DFT-PBEsol run on c-boron nitride, -0.5% biaxial strain in the (111) plane finished: strain energy = 1.026 meV/atom, average in-plane stress (tensile positive) = -5.436 GPa
PET-MAD-S 1.6 (machine-learned potential) run on W-Co compound WCo [No. 51] (remark: without LO-TO splitting) finished: highest optical phonon frequency at Γ = 272 cm-1
DFT-HSE06 run on InGeO3 [No. 162] finished: reciprocal of the direction-averaged inverse hole effective mass = 0.791 m₀, G_H = 49.54 GPa, isotropic Young's modulus in the Voigt–Reuss–Hill (VRH) scheme = 130.3 GPa, elastic stiffness constant C11 = 228.4 GPa, elastic stiffness constant C12 = 91.79 GPa, elastic stiffness constant C13 = 72.22 GPa
DFT-PBEsol run on potassium yttrium bismuth sulfide K2YBiS4 [No. 10], +2.25% uniaxial strain along [100], other dimensions held (remark: without LO-TO splitting) finished: highest optical phonon frequency at Γ = 258 cm-1